Computed values

Ga2Sb4N3As3 (Pmm2) by HSE → computed band-gap energy 0.00 eV
tetragonal strontium tungstate by HSE → computed band-gap energy 6.07 eV